DFT results

1. Y4SnSbS2 (space group P2/m, no. 10), -1.6% equibiaxial strain in (010): DFT-PBEsol electronic DOS in a window of about ±0.2 eV centered on the Fermi energy 0.397 states/eV per atom, strain energy 4.606 meV atom⁻¹, mean in-plane normal stress in the tension-positive convention -2.025 GPa
2. ordered Hf0.25Zr0.75S0.75Se1.25 (space group Cm, no. 8), applied [010]–[100] shear of +1.5%: r2SCAN+D3(BJ) strain energy 0.196 meV atom⁻¹, tangential stress 0.176 GPa
3. CsTlAg2Br4 (space group I222, no. 23): DFT (LDA) harmonic mean of the directional hole effective masses 0.720 m0
4. Ti2MoGe2Si4 (space group C222, no. 21), +1.5% equibiaxial strain in (100): AM05 electronic DOS in a window of about ±0.2 eV centered on the Fermi energy 0.320 states/eV per atom